We ran r2SCAN meta-GGA on TaCo₄Al₃ (I4/mmm, No. 139) and found that its net magnetization is 0.3 μB/atom. We ran r2SCAN meta-GGA on Cu7Ge2 (P21/m) and found that its net magnetization is 0.0 μB/atom. When In₄AlAs₅ (R3m, No. 160) is calculated with r²SCAN+rVV10, the net magnetization is 0.0 μB/atom. When TlY2BiO7 (P21/c) is calculated with r2SCAN meta-GGA, the net magnetization is 0.0 μB/atom. When AcNbO₄ (Pnma, No. 62) is calculated with r²SCAN+rVV10, the net magnetization is 0.0 μB/atom. When ZnIn2SnN4 (Pc) is calculated with r²SCAN+rVV10, the net magnetization is 0.0 μB/atom. We ran r2SCAN meta-GGA on Zr₁₂Ni₁₃Si₁₁ (Pm, No. 6) and found that its net magnetization is 0.0 μB/atom. We ran HSE06 hybrid DFT on Li₆TaSb₁₇O₄₈ (C2/m, No. 12) and found that its net magnetization is 0.0 μB/atom. We ran r2SCAN meta-GGA on RbTi6N8 (P21/m) and found that its net magnetization is 0.0 μB/atom. We ran r²SCAN+U on Sc3MoO7 (C2221) (remark: the magnetic order is undecided) and found that its net magnetization is 0.1 μB/atom. We ran r²SCAN+U+rVV10 on CuMg(OH)₃ (P2₁2₁2₁, No. 19) and found that its net magnetization is 0.0 μB/atom. When Y₂MoO₆ (P2/c, No. 13) is calculated with r²SCAN+U, the net magnetization is 0.0 μB/atom.